Simulation summary

## Ag7AuCuSn2 (Cm)
DFT-PBEsol results
remark: doubtful: the cell and its end members may not have kept one structure
mixing energy relative to Au8CuSn2 and Ag8CuSn2 in the C2/m structure: -8.724 meV per atom

## AgAu7CuSn2 (Cm)
DFT-HSE06 results
remark: doubtful: the cell and its end members may not have kept one structure
mixing energy relative to Au8CuSn2 and Ag8CuSn2 in the C2/m structure: -12.12 meV per atom